DFT results

HSE06 run on KRbSeS (P3m1) finished: calculated band gap = 2.03 eV
HSE06 run on IrZrLi4O6 (C2) finished: calculated band gap = 1.50 eV